Ti₁₅Te₁₀Br₂ in #2 (dopants far apart) was studied in r2SCAN+SOC (remark: doubtful: it includes the strain energy of another functional's geometry), where its energy of the pair relative to the two isolated defects equals -0.007 eV.
Within GGA-PBEsol, a neutral Ag-on-Al antisite defect (Ag_Al) in Ag₆GaAl in #123 (supercell size: 32 atoms) is found to have a density of states within about 0.4 eV of the Fermi energy of 0.282 states/eV per atom.
Within r²SCAN, Zr₃Ta₂C₅ in #12 is found to have an E_f of -1.0 eV per atom.
Co on the Zn site (Co_Zn) in zinc metagermanate ilmenite (1 of 8 replaced) was studied in HSE, where its calculated maximum gap around the Fermi energy equals 3.583 eV, its calculated energy gap between occupied and unoccupied states equals 3.583 eV, its total magnetization of the cell equals 3 Bohr magnetons and its maximum site-projected spin moment equals 2.674 Bohr magnetons.
K on the Zr site (K_Zr) in c-trizirconium tetranitride (1 of 12 replaced) was studied in r²SCAN, where its ΔE_sub equals 7.4 eV.
Nb₂W₂Mo₃C₇ in #156 was studied in GGA-PBEsol, where its K0 equals 354 GPa.
Within HSE06+D3(BJ), I on the Te site (I_Te) (site 2 of 3) in WMo₃Se₅Te₃ in #6 (1 of 6 replaced) is found to have a calculated maximum gap around the Fermi energy of 0.749 eV and a calculated energy gap between occupied and unoccupied states of 0.000 eV.
The (1 0 0) surface of IrSiTe in #14 (17.3 Å thick layer) was studied in revTPSS, where its valence band maximum below the vacuum level equals 5.1 eV.
Within r2SCAN+rVV10, Si substituting for W (site 2 of 2) in monoclinic WO3 in P21/c (1 in 8) is found to have a total magnetization of the cell of 2 Bohr magnetons and a maximum site-projected spin moment of 0.702 Bohr magnetons.
The (0 0 1) surface of Sn₄OF₆ in #19 (8.0 Å thick layer) was studied in GGA-PBEsol, where its E_vac − E_CBM equals 2.2 eV.
A neutral Mn-on-Cr antisite defect (Mn_Cr) in CrMn₂Ga in #225 (32-atom supercell, referenced to the pure elements) was studied in SevenNet-0 (machine-learned potential), where its formation energy equals 0.5 eV.
Co5Pt4 in I4/mmm was studied in GGA-PBEsol, where its density of states within about 0.2 eV of the Fermi energy equals 1.076 states/eV per atom, its spin polarisation in the vicinity of the Fermi level equals -51.63 %, its Hill shear modulus equals 112.9 GPa, its Young's modulus (Voigt–Reuss–Hill average) equals 294.0 GPa, its elastic tensor component C11 equals 421.0 GPa and its elastic tensor component C12 equals 133.9 GPa.
The (1 1 0) surface of VWGeSi₃ in #99 (6.8 Å thick layer) was studied in r²SCAN, where its surface energy σ equals 2.2 J m-2.
Within vdW-DF3-opt2, the (1 1 0) surface of TiRhCu in #107 (8.9 Å thick layer) (remark: doubtful: it includes the strain energy of another functional's geometry) is found to have a surface energy σ of 2.1 J m-2.
Hf substituting for Ta (site 1 of 2) in Ta4W5Mo in P4/mmm (1 in 16) was studied in vdW-DF-cx (remark: doubtful: it includes the strain energy of another functional's geometry), where its ΔE_sub equals 0.6 eV.
Within optB88-vdW, the (1 1 0) surface of MgTi₄Rh₅ in #123 (4.4 Å thick layer) (remark: doubtful: it includes the strain energy of another functional's geometry) is found to have a surface energy σ of 1.9 J m-2.
Within HISS, the (1 1 0) surface of Sc₄NbCo₅ in #123 (8.7 Å thick layer) is found to have a density of states within about 0.2 eV of the Fermi energy of 0.325 states/eV per atom, a spin polarisation in the vicinity of the Fermi level of 30.02 % and a maximum site-projected spin moment of 1.758 Bohr magnetons.
Within GGA-PBEsol, a neutral vacancy on the Cd sublattice (V_Cd) (site 4 of 4) in Cd₄S₃Se in #6 (supercell size: 32 atoms) is found to have a calculated maximum gap around the Fermi energy of 1.047 eV and a calculated energy gap between occupied and unoccupied states of 0.000 eV.
Sb substituting for Te in Cu2HgSiSe2Te2 in C2 (1 in 8) was studied in r2SCAN+D4+SOC (remark: doubtful: it includes the strain energy of another functional's geometry), where its ΔE_sub equals 0.8 eV.
In on the Al site (In_Al) in Cr₄AlB₆ in #65 (1 of 4 replaced) was studied in GGA-PBEsol, where its ΔE_sub equals 2.0 eV.
Within r²SCAN, a neutral Pt-on-Ti antisite (site 1 of 2) in Ti3NbPt12 in P4/mmm (32-atom cell) is found to have a mean outward relaxation of the nearest neighbours around the defect of 0.035 Å and a greatest distance moved by any host atom of 0.099 Å.
Within r²SCAN, In on the Pd site (In_Pd) in SrPdAgGe₂ in #119 (1 of 5 replaced) is found to have a ΔE_sub of 0.5 eV.
Within PET-OMat-S (machine-learned potential), Hf₂MoSi₂ in #127 is found to have an average volume per atom of 17 Å³ per atom.
A (100) film of Mg2Ir3Zn6 (about 9 Å thick (on the ordered crystal's own axes), with Ca for the outermost Mg) was studied in r²SCAN, where its density of states within about 0.2 eV of the Fermi energy equals 0.509 states/eV per atom.